1. AlMe2Cl adsorbed on bare 4H-SiC(11-20), associative (non-dissociative) adsorption at 0.93 nm⁻²: ωB97M-V//r²SCAN+rVV10 (remark: the same calculation in r2SCAN+rVV10 missed its lab check) energy of adsorption from one-half of an isolated [(CH3)2AlCl]2 molecule -2.82 eV
2. atomic S on the Si-terminated C54-TiSi2(111) surface, axes a < b < c, 1.5 S atoms/nm², most stable site: rev-vdW-DF2 (remark: this method missed its lab check on pure metals; the clean surface is partly reconstructed) S adsorption energy E_ads referenced to gas-phase H2S minus H2 (negative values are exothermic) -1.41 eV
3. H-covered GaN(000-1), reaction GaCl(g) → GaCl* (adsorption of a growth species), H on three top atoms in four, 1.05 nm² cell: rev-vdW-DF2//r²SCAN+rVV10 (remark: not checked against measurements) reaction energy for adsorption (negative if exothermic) -1.31 eV
4. AlMe2Cl adsorbed on bare β-Si3N4(0001), associative (non-dissociative) adsorption at 0.67 nm⁻²: ωB97M-V//r²SCAN+rVV10 (remark: not checked against measurements; the surface is metastable, as it has a lower form; at best metastable, as a reacted form is lower in r2SCAN+rVV10) energy of adsorption from one-half of an isolated [(CH3)2AlCl]2 molecule -3.54 eV
5. atomic Cl on the stepped Ir(211) surface, 1.4 chlorine atoms per square nanometre, energetically most favourable site: rev-vdW-DF2 (remark: this method missed its lab check on pure metals) adsorption energy (Cl taken from gaseous HCl minus ½ H2, negative if exothermic) -1.70 eV
6. atomic Si on the Al(111) surface, 2.0 Si atoms/nm², most stable site: RPBE on rescaled rev-vdW-DF2 geometries (remark: the same calculation in rev-vdW-DF2 missed its lab check on pure metals) adsorption energy (Si taken from solid Si, negative if exothermic) 0.56 eV
7. BH3 adsorption complex on clean Rh(111), associative (non-dissociative) adsorption at 1.01 nm⁻²: RPBE (remark: the same calculation in r2SCAN+rVV10 missed its lab check) adsorption energy referenced to half a gas-phase B2H6 molecule -1.16 eV
8. clean InN(0001) with a 2×2 In-adatom reconstruction, reaction GaCl(g) → GaCl* (adsorption of a growth species), surface supercell of 1.30 nm²: RPBE//r²SCAN+rVV10 (remark: not checked against measurements; a bond of the slab itself opens; includes a rearrangement of the surface; its electronic state is in doubt) reaction energy for adsorption (negative if exothermic) -1.09 eV
9. F adatom on Ru(0001), 1.7 fluorine atoms per square nanometre, energetically most favourable site: RPBE on rescaled rev-vdW-DF2 geometries (remark: the same calculation in rev-vdW-DF2 missed its lab check on pure metals) adsorption energy (F taken from gaseous HF minus ½ H2, negative if exothermic) -0.13 eV
10. AlMe2Cl adsorbed on fluorinated anatase TiO2(101), with 5.2 terminal F and 5.2 bridging F per nm², associative (non-dissociative) adsorption at 0.86 nm⁻²: r²SCAN+rVV10 (remark: not checked against measurements; a bond of the surface opens) energy of adsorption from one-half of an isolated [(CH3)2AlCl]2 molecule -0.14 eV
11. AlCl3 on the bare (111) surface of bixbyite In2O3, associative (non-dissociative) adsorption at 0.56 nm⁻²: r²SCAN+rVV10 (remark: not checked against measurements) adsorption energy referenced to half a gas-phase Al2Cl6 molecule -2.64 eV
12. AlCl3 adsorbate on the (0001) surface of α-quartz SiO2 with a geminal silanol coverage of 9.7 per nm², associative (non-dissociative) adsorption at 0.70 nm⁻²: r²SCAN+rVV10 (remark: this method missed its lab check) adsorption energy referenced to half a gas-phase Al2Cl6 molecule -0.95 eV
13. one H2 molecule on free-standing pristine monolayer h-BN: RPBE-D3(0) on r²SCAN+rVV10 geometries (remark: r2SCAN+rVV10 missed its lab check on the few such cases measured) ΔE_ads in the physisorption well (negative when bound) -0.059 eV
14. AlMe2Cl adsorbed on fluorinated monoclinic ZrO2(-111), with 18.0 F per nm², associative (non-dissociative) adsorption at 0.75 nm⁻²: RPBE-D3//r²SCAN+rVV10 (remark: not checked against measurements; the surface is metastable, as it has a lower form; at best metastable, as a reacted form is lower in r2SCAN+rVV10; a bond of the surface opens) energy of adsorption from one-half of an isolated [(CH3)2AlCl]2 molecule -0.41 eV
15. AlMe3 adsorbed on Ge(100)-(2×1), with one Cl on each dimer atom, coverage 0.78 per nm², intact: r²SCAN+rVV10 in VASP (remark: not checked against measurements; at best metastable, as a reacted form is lower in r2SCAN+rVV10) energy of adsorption from one-half of an isolated hexamethyldialuminum molecule 0.17 eV
16. AlCl3 on bare silicon(111), (2×2) with adatoms and rest atoms, associative (non-dissociative) adsorption at 0.65 nm⁻²: rev-vdW-DF2//r²SCAN+rVV10 (remark: the same calculation in r2SCAN+rVV10 missed its lab check) adsorption energy referenced to half a gas-phase Al2Cl6 molecule -1.20 eV